{"formula": "reaction CoF(OH)(g) + e⁻ → Co(OH)⁻(g) + F(g)", "xc": "r2SCAN-D4//ωB97X-D3(BJ)", "remark": "not checked against measurements", "thermodynamic threshold energy at 0 K [eV]": 4.22}
{"formula": "gas-phase reaction CoCp(chd) + NH3 → Co(NH2)(chd) + CpH", "case": "chd: 1,3-cyclohexadiene", "xc": "r2SCAN-D4//PBE0-D3(BJ)", "remark": "not checked against measurements; a ground state's spin is unsure", "reaction enthalpy ΔH_r at T = 298 K [kJ/mol]": 206.9}
{"formula": "gaseous GeH3(CF3)⁺", "case": "doublet, cation of: (trifluoromethyl)germane", "xc": "ωB97X-D3(BJ)", "Hirshfeld partial charge on germanium [e]": 0.56, "Hirshfeld net atomic charge on each hydrogen [e]": 0.02, "sum of Hirshfeld atomic charges over the CF3 group [e]": 0.37, "spin population (Hirshfeld) of the germanium atom": 0.24, "Hirshfeld spin density on each hydrogen atom": 0.01, "Hirshfeld spin density on the CF3 group": 0.71}
{"formula": "charge-compensated wurtzite Ga0.75Sc0.25N with 2.08% of the cation sites and 2.08% of the N sites vacant", "case": "σ = 0, single SQS configuration, Ga35Sc12N47", "xc": "DFT-PBEsol", "remark": "not checked against measurements", "longitudinal wave velocity along the c axis at constant electric displacement [km/s]": 7.00}
{"formula": "bare TiN(100) vs. a-SiO2, σ(OH) = 4.1 nm⁻²", "case": "initial uptake of (1-ethyl-1,4-cyclohexadiene)(ethylbenzene)ruthenium after the inhibitor butanal (100 Pa; a layer with a one-molecule gap in each cell wherever it stays), precursor pressure of 10 Pa", "xc": "transition-state theory on optB88-vdW//r2SCAN+rVV10 (no better than guessing on published processes)", "remark": "r2SCAN+rVV10 missed its lab check on sticking probabilities; first steps on ideal surfaces, not a film's selectivity; one patch of a glass that a learned potential made; the reference surface relaxed to a lower form; the slab has a lower form; this approach missed its lab check on selectivity; uptake on SiO2 is rough; uptake on TiN(100) is rough", "log₁₀(r(TiN(100))/r(SiO2)), T = 150 °C": -27.5}
{"formula": "bare C54-TiSi2(001)", "case": "reaction MoO2Cl2 → MoO2Cl* + Cl* at a full inhibitor layer of butanethiol (bound by BuSH → C4H9S* + H*; 5.1 per nm²), less one molecule per cell,, 1.57 nm² cell", "xc": "rev-vdW-DF2//r2SCAN+rVV10", "remark": "not checked against measurements; from a constrained structure, not a true saddle; the slab has a lower form", "TS energy relative to separated reactants [eV]": -2.07}
{"formula": "the reaction Ti(CH3CH(CH3)O)4(NH2)* → Ti(CH3CH(CH3)O)4(NH)* + H* on N/Ti-terminated TiN(100)", "xc": "optB88-vdW//rev-vdW-DF2", "remark": "the same calculation in rev-vdW-DF2 missed its lab check", "barrier height from the adsorbed reactant to the transition state [eV]": 1.44}
{"formula": "P42/nmc tetragonal ZrO2, Sc on 6.25% of cation sites, compensating O vacancies on 1.56% of O sites", "case": "0% biaxial strain relative to the polar phase's (111) plane, lowest-energy orientation for this phase, one Zr30Sc2O63 SQS cell", "xc": "DFT (LDA)", "remark": "not checked against measurements", "smallest pseudocubic lattice constant [Å]": 5.032, "intermediate pseudocubic lattice parameter [Å]": 5.036, "longest pseudocubic axis [Å]": 5.111}
{"formula": "amorphous Al2O3 film surface with an areal OH density of 7.2/nm²", "case": "inhibitor layer of chlorotrimethylsilane (bound by SiMe3Cl + H* → SiC3H9* + HCl), 1.11 nm² periodic slab model", "xc": "optB88-vdW//r2SCAN+rVV10", "remark": "r2SCAN+rVV10 missed its lab check on layers' densities and losses; one patch of a glass that a learned potential made; the slab has a lower form", "coverage-dependent reaction energy per added molecule (0 to 0.9 molecules per nm²) [eV]": -0.49, "coverage-dependent reaction energy per added molecule (0.9 to 1.8 molecules per nm²) [eV]": -0.52, "coverage-dependent reaction energy per added molecule (1.8 to 2.7 molecules per nm²) [eV]": -0.46, "coverage-dependent reaction energy per added molecule (2.7 to 3.6 molecules per nm²) [eV]": 0.31}
{"formula": "(11-26)[1-100] symmetric tilt grain boundary of hcp Re", "xc": "PBEsol + Landauer transport", "remark": "the same calculation in r2SCAN missed its lab check", "area-specific resistance [fΩ m²]": 0.805, "mean electron reflectivity [%]": 53.6, "Landauer conductance divided by cross-sectional area [×10¹⁵ S/m²]": 0.6650}
{"formula": "hydroxylated α-cristobalite SiO2(101) (single silanols, 4.9 OH/nm²)", "case": "band of the symmetric C-H stretch of CH3 bonded to O (2 modes per cell) at the reacting site after the step O-H* + Si(nPr)(OMe)3 → O-Si(nPr)(OMe)2* + MeOH, slab model with a cell area of 1.6 nm²", "xc": "DFT-PBEsol", "remark": "not checked against measurements; the product may have lower forms; rough, from few k-points", "in-plane IR intensity per cell (x + y) [km/mol]": 69}
{"formula": "neutral complex [Pb(HO2)(H2O2)(OH)] in water", "case": "distorted trigonal pyramidal, singlet, ligand bound by 1 O and 1 OH, protonated at O ×2 and coordinated O; ligand, in any protonation state: peroxide", "xc": "ωB97M-V/SMD//B3LYP-D4 with no outer waters", "Pb-O(ligand) bond order (Wiberg)": 0.50, "Wiberg bond order from Pb to the ligand's OH": 0.17, "lead–hydroxo Wiberg bond order (WBO)": 0.51}
{"formula": "2×1-reconstructed Si(100) with both atoms of each dimer terminated by one H apiece", "case": "inhibitor layer of ethanol (bound by EtOH → C2H5O* + H*, opening a bond of the surface), 1.18 nm² periodic slab model", "xc": "rev-vdW-DF2//r2SCAN+rVV10", "remark": "r2SCAN+rVV10 missed its lab check on layers' densities and losses; this layer may not form", "coverage-dependent reaction energy per added molecule (0 to 0.8 molecules per nm²) [eV]": -0.90, "coverage-dependent reaction energy per added molecule (0.8 to 1.7 molecules per nm²) [eV]": -1.01, "coverage-dependent reaction energy per added molecule (1.7 to 2.5 molecules per nm²) [eV]": -0.47, "coverage-dependent reaction energy per added molecule (2.5 to 3.4 molecules per nm²) [eV]": -0.49}
{"formula": "gaseous CH2F2", "case": "name: difluoromethane", "xc": "ωB97M-V//ωB97X-D3(BJ)", "remark": "unsure, as CCSD(T) disagrees", "IP_vert [eV]": 13.12}
{"formula": "AlN in the flat-layer P6_3/mmc-type hexagonal structure (planarity imposed), with Zn on 12.5% and Zr on 12.5% of cation sites", "case": "σ = 0, single SQS configuration, Al36Zn6Zr6N48", "xc": "r2SCAN+rVV10", "average effective coordination number of Al": 4.4, "average bond length of Al [Å]": 1.948, "average effective coordination number of Zr": 4.7, "average bond length of Zr [Å]": 2.095, "average effective coordination number of Zn": 4.6, "average bond length of Zn [Å]": 2.085}
{"formula": "N on O's site in amorphous Ga-Zn oxide (Ga:Zn = 2:1)", "case": "at an O site originally bonded to Ga at 1.86 Å, Ga at 1.92 Å, Ga at 2.02 Å, Fermi level at the conduction band minimum, against ½N2 and ½O2", "xc": "DFT (r2SCAN)", "remark": "a learned potential made the glass; not checked against measurements, and a related check on crystals missed; one site in one model", "formation energy in charge state -1 [eV]": 3.45}
{"formula": "bixbyite indium oxide", "sg": "Ia-3, cubic", "case": "Ta_{In} defect, 1 × 10²⁰ cm⁻³ defects in the +2 charge state on C2 indium sites, excluding phonon scattering by free carriers", "xc": "r2SCAN + T-matrix and Boltzmann transport", "remark": "this method missed its lab check on dopants that give free carriers", "mean inverse phonon lifetime at 0.5 THz from the defect mass difference alone [ns⁻¹]": 0.0053, "mean inverse phonon lifetime at 1 THz from the defect mass difference alone [ns⁻¹]": 0.093, "mean inverse phonon lifetime at 1.5 THz from the defect mass difference alone [ns⁻¹]": 0.57, "mean inverse phonon lifetime at 2 THz from the defect mass difference alone [ns⁻¹]": 2.6, "mean inverse phonon lifetime at 3 THz from the defect mass difference alone [ns⁻¹]": 19, "mean inverse phonon lifetime at 4 THz from the defect mass difference alone [ns⁻¹]": 23}
{"formula": "NH2* decomposition into NH* and H* on molybdenum (110) precovered with 7.1 NH nm⁻²", "case": "periodic surface cell of 1.12 square nanometres", "xc": "rev-vdW-DF2", "remark": "this method missed its lab check on clean surfaces' barriers; the layer rearranges into a higher form than its reference, and a lower one may exist; the layer has a lower arrangement that the search missed; the barrier may be too high, as the path starts above the reactants' lowest state; the layer rearranges into a lower form than its reference; the search may have missed a lower arrangement of the layer", "activation barrier for the back reaction starting from separately adsorbed products [eV]": 1.16}
{"formula": "4H-silicon carbide", "case": "Ta_{Si} defect, 4H structure, k site of the Si sublattice, defect charge +1, 1e20 defects per cm³, phonon-carrier scattering excluded, isotropic average", "xc": "PBEsol (partly with r2SCAN force constants) + T-matrix and Boltzmann transport", "remark": "the same calculation in r2SCAN missed its lab check on dopants that give free carriers; from a small supercell, whose images affect the defect strongly", "lattice thermal conductivity at 300 K with defect scattering from the mass difference only [W/(m K)]": 136}
{"formula": "wurtzite GaN with Zn on 4.17% of the cation sites and Nb on 2.08% of the cation sites", "case": "stress-free, one quasi-random Ga45Zn2NbN48 cell, single domain", "xc": "DFT-PBEsol", "remark": "not checked against measurements", "piezoelectric constant e33 [C m⁻²]": 0.78, "piezoelectric constant e31 [C m⁻²]": -0.42, "piezoelectric constant e15 [C m⁻²]": -0.28, "e31,f [C m⁻²]": -0.63}
{"formula": "a-InGaZnO4 obtained at a quenching rate of 270 K ps⁻¹", "case": "O atom (bonded to 3 Zn; to 4 Zn without the defect; 2.69 Å from the defect) at interstitial H (charge +1; as a hydroxyl; nearest metals Zn at 2.3 Å, In at 2.6 Å, Ga at 2.6 Å, Zn at 2.7 Å and In at 3.0 Å)", "xc": "DFT (r2SCAN)", "remark": "such values missed their lab check; a learned potential made the glass", "NQCC C_Q for ¹⁷O [MHz]": 6.27, "EFG tensor asymmetry": 0.47}
{"formula": "bare W(110)", "case": "surface W atom (bonded to 10 W, and to O and C of the adsorbate; 0.1 Å above the adsorbate-free surface's top heavy atom; one of 4 alike) beside reacted W(CO)6 (split into C5O5W (on W) and CO (on W)), coverage 0.88 per nm²", "xc": "PBEsol ΔSCF on r2SCAN+rVV10 geometries", "remark": "its lab check passed, but had no case like this; other products may be lower", "binding energy E_b of the tungsten 4f7/2 level with respect to the Fermi energy after calibration to one experimental line [eV]": 31.36, "W 4f7/2 relative binding energy (substrate line set to zero) [eV]": -0.03}
{"formula": "rutile TiO2", "sg": "P42/mnm", "case": "P on Ti's site", "xc": "hybrid DFT (HSE06)", "d_min(P–O), q = +1 [Å]": 1.71, "magnitude of the P displacement from its lattice site for defect charge +1 [Å]": 0.00, "d_min(P–O), q = 0 [Å]": 1.70, "magnitude of the P displacement from its lattice site for defect charge 0 [Å]": 0.05}
{"formula": "amorphous phase of In-Ga-Zn-O with 4:2:3 cation stoichiometry", "case": "Ga atom (bonded to 4 O; 3.70 Å from the defect) at an O vacancy (charge +2; the missing O was bonded to 1 Ga and 2 Zn; nearest metals Zn at 2.0 Å, Ga at 2.1 Å, Zn at 2.3 Å, In at 3.5 Å and Ga at 3.6 Å)", "xc": "LAK on r2SCAN geometries", "remark": "such values missed their lab check; a learned potential made the glass", "C_Q (e²qQ/h) of ⁷¹Ga [MHz]": -15.9}
{"formula": "H2S adsorbed on H-terminated diamond(111) (one H per surface C)", "case": "coverage 1.14 × 10¹⁴ cm⁻², molecular state", "xc": "RPBE-D3//r2SCAN+rVV10", "remark": "not checked against measurements", "ΔE_ads (negative means binding) [eV]": -0.15}
{"formula": "the Ca adatom on Ca/Si-terminated R-3m CaSi2(11-20)", "case": "top atoms shifted to the lowest form found in the cut's own cell", "xc": "DFT-PBEsol", "remark": "not checked against measurements; its lowest form is Si vacancy plus Si adatom plus Ca adatom; may include the magnetism of the slab's underside; uses lower magnetic states in which it wasn't relaxed; this form of the face wouldn't be stable in equilibrium", "effective energy of formation at 300 °C with respect to the bulk stoichiometric crystal [eV]": 0.56}
{"formula": "monoclinic HfO2", "sg": "P21/c", "case": "C on O's site, charge +3, at a 3-fold site of O, C1 symmetry, local vibrational mode: the 2nd highest of 2, an asymmetric O-C-O stretch", "xc": "RPBE at r2SCAN's lattice", "remark": "its lab check passed, but had no case like this", "harmonic vibrational frequency [cm⁻¹]": 925}
{"formula": "isolated neutral K–Rb diatomic system", "case": "lowest electronic state found, unrestricted calculation", "xc": "scalar-relativistic r2SCAN", "N_α − N_β at R = 2.2 Å": 0.00, "N_α − N_β at R = 2.4 Å": 0.00, "N_α − N_β at R = 2.6 Å": 0.00, "N_α − N_β at R = 2.8 Å": 0.00, "N_α − N_β at R = 3 Å": 0.00, "N_α − N_β at R = 3.25 Å": 0.00}
{"formula": "Cu (copper)", "sg": "Fm-3m, cubic", "case": "Ta_Cu-C_i pair, 108-site supercell, pair separation 1.98 Å, 4 common host neighbors, C coordinated by 5 Cu", "xc": "PBEsol on rescaled r2SCAN geometries", "remark": "not checked against measurements", "pair binding energy (positive when binding is favorable) [eV]": 0.833}
{"formula": "Ag (silver)", "case": "v_{Ag}-Pd_{Ag} complex, in the lowest-energy configuration along its migration path", "xc": "RPBE", "remark": "a rival form or path lies close; the same calculation in PBEsol missed its lab check", "trace of the relaxation volume tensor [Å^3]": -8.2}
{"formula": "B4 AlN with 8.33% As occupancy of the anion site", "case": "Al48N44As4 supercell, zero stress", "xc": "r2SCAN+rVV10", "remark": "the same calculation in HSE06 missed its lab check", "computed energy band gap (counting any defect levels) [eV]": 3.67}
{"formula": "Au (gold)", "sg": "Fm-3m, cubic", "case": "free-standing (110) nanofilm (thickness 0.73 nm), 5-atomic-layer-thick film", "xc": "PBEsol on rescaled r2SCAN geometries", "electronic density of states at the Fermi energy, N(E_F) [states/(eV atom)]": 0.295}